Computed values

* SbSeI in Pnma: r²SCAN m_h* along the heaviest direction 1.37 mₑ, vertical energy spacing from the valence band edge to the next band below 0.09 eV, smallest splitting between the lowest and next conduction bands near the conduction band minimum 0.00 eV, minimum energy spacing between the highest and second-highest valence bands near the band edge 0.00 eV
* AgIn2PS2 in I-4m2, no. 119: r²SCAN+rVV10 m_h* along the heaviest direction 0.96 mₑ, vertical energy spacing from the valence band edge to the next band below 0.00 eV, smallest splitting between the lowest and next conduction bands near the conduction band minimum 1.77 eV, minimum energy spacing between the highest and second-highest valence bands near the band edge 0.00 eV, larger of the average electron and hole effective masses 0.75 mₑ